underdense amorphous InGaZnO4 of density 5.24 g/cm³, O atom (neighbours Ga at 1.79 Å (which has 4 O), Zn at 2.08 Å (4 O), In at 2.21 Å (6 O), In at 2.28 Å (5 O); 2.61 Å from the defect) at interstitial H (charge -1; as H on metal; nearest metals In at 1.8 Å, Zn at 2.0 Å, Zn at 2.4 Å, Zn at 2.5 Å and In at 3.2 Å) / r²SCAN (remark: not checked against measurements; a learned potential made the glass; usually not the lowest form at this charge; without the cell's charged background, about 0.2 eV higher per unit of positive charge; with the core hole its sign may differ) / initial-state O 1s core-level shift (CLS) from the mean O binding energy in the defect-free film -0.03 eV / initial-state ΔBE(O 1s) vs. the same atom without the defect -0.55 eV
noncentrosymmetric orthorhombic Pca2₁ polymorph of Hf0.5Zr0.5O2, (001) film at +2% biaxial strain, one quasi-random Hf16Zr16O64 cell / r2SCAN+rVV10 (remark: not checked against measurements) / calculated bandgap energy 4.6 eV
molybdite (MoO3), potassium interstitial / HSE (remark: a lower state may be missing; this method missed its lab check on levels) / zero-phonon line energy E_ZPL for capture of a hole by the defect with charge 0 3.21 eV / relaxation energy E_rel (hole capture, initial charge 0) 0.84 eV / mean energy of the phonons coupled to hole capture by a centre of charge 0 76 meV / classical barrier height Eb for nonradiative h⁺ capture at q = 0 1.66 eV / PL band maximum ħω_max for radiative capture of a VBM hole in charge state 0 2.37 eV / PL FWHM (300 K, hole capture, initial charge 0) 0.63 eV
single gallium adatom on suspended monolayer InSe without defects / rev-vdW-DF2 on r2SCAN+rVV10 geometries (remark: the same calculation in r2SCAN+rVV10 missed its lab check; may not be converged) / binding energy at the global-minimum site with respect to the free atom, positive if bound 1.35 eV / transition-state energy relative to the isolated atom, for passage through the sheet 0.16 eV
the aqueous equilibrium [Te(OH)6] ⇌ [TeO(OH)5]⁻ + H⁺ / LC-ωPBE-D3(BJ)/SMD//B3LYP-D4 with no outer waters and a literature proton hydration energy (remark: the same calculation in ωB97M-V/SMD missed its lab check; the method's mean absolute error on like measurements is 4.1 log units) / −log₁₀ Ka (T = 25 °C) 10.4
clean Si(100)-p(2×2) with buckled dimers, one impact of a neutral 50 eV Ar atom, incident at 30° from the normal, on a line that passes 0.40 Å from Si 0.7 Å below the top and 1.33 Å from Si 1.4 Å below the top, slab at 0 K / r2SCAN molecular dynamics (remark: one trajectory, not a mean) / minimum projectile–Si separation during the impact 1.35 Å / peak recoil kinetic energy of any single Si atom in the slab 34.21 eV
amorphous ternary oxide containing indium and gallium in a mole ratio of 3 to 1, In atom (neighbours O at 2.08, 2.13, 2.18, 2.28, 2.29 and 2.30 Å; nearest metal In at 3.26 Å; 4.43 Å from the defect) at an O vacancy (charge +1; the missing O was bonded to 2 In and 2 Ga; nearest metals Ga at 1.8 Å, Ga at 2.2 Å, In at 2.5 Å, In at 2.6 Å and In at 3.6 Å) / HSE06 on r2SCAN geometries (remark: a learned potential made the glass; it may ionize in a larger cell; this form is never the stable one in HSE06) / local s spin magnetization inside the PAW sphere 0.003 electrons / p-projected spin density integrated over the atomic PAW sphere 0.001 electrons / local d spin magnetization in the PAW sphere 0.000 electrons
amorphous SiO2 with 4.1 Si-CH3 per nm², surface O atom (bonded to Si, and to Si of the adsorbate; 2.3 Å below the adsorbate-free surface's top heavy atom) beside reacted SiCl4 (split into Cl3Si (on O) and Cl (on Si)), coverage 0.69 per nm² / HSE06 ΔSCF on r2SCAN+rVV10 geometries (remark: its lab check passed, but had no case like this; one small patch, and a learned potential made the glass; other products may be lower) / O 1s XPS binding energy referred to the vacuum level of the surface before adsorption and calibrated to a single measured peak 537.58 eV / O 1s CLS relative to the substrate component 0.30 eV
EtSH adsorbed on bare θ-TaN(0001), ending in Ta, coverage 1.12 per nm², intact / r2SCAN+rVV10 (remark: the surface is metastable, as it has a lower form; at best metastable, as a reacted form is lower in r2SCAN+rVV10) / shortest adsorbate–surface S–Ta distance 2.45 Å / maximum change in S–H bond length upon adsorption 0.033 Å / maximum change in S–C bond length upon adsorption 0.022 Å
Nb on Zr's site in free-standing monolayer 1T-ZrS2 / dielectric-dependent range-separated hybrid r2SCAN (remark: such values missed their lab check) / (1-/2-) thermodynamic transition level above the valence band edge 2.69 eV / (1-/2-) thermodynamic transition level below the conduction band edge 0.17 eV / (-1/-2) charge transition level relative to the vacuum level -4.82 eV
dissociation of adsorbed CHCHCHCHC into adsorbed CHCHCCHC and H on Co(0001) / harmonic transition-state theory on r2SCAN+rVV10//rev-vdW-DF2 (remark: the same calculation in rev-vdW-DF2 missed its lab check on barriers; its magnetic state may differ from rev-vdW-DF2's) / log10(kf/s⁻¹) at 200 °C 7.5 / log10(kf/s⁻¹) at 300 °C 8.5 / log10(kf/s⁻¹) at 400 °C 9.2 / base-10 logarithm of the per-site reverse rate constant in s⁻¹ at 300 °C and unit coverages 8.5
gaseous MoO2Cl(OH)⁺, doublet, cation of: chloro(hydroxo)dioxomolybdenum / ωB97X-D3(BJ) / vibrational zero-point energy 0.556 eV / lowest harmonic frequency 173 cm⁻¹ / highest ν_harm 3779 cm⁻¹